DFT results

CuAuI4 (P42/mcm) was studied in DFT-HSE06, where its calculated least direct gap equals 0.56 eV.
Sc3Mn3Fe10As8 (P4mm) was studied in DFT-r2SCAN, where its energy of formation equals -0.43 eV per atom.
Within DFT-PBE, V7B6S6 (P-31m) is found to have a bulk modulus of 136 GPa.
Cu4IBr2Cl (Pm) was studied in r2SCAN+rVV10, where its shear modulus equals 12 GPa and its Young's modulus equals 33 GPa.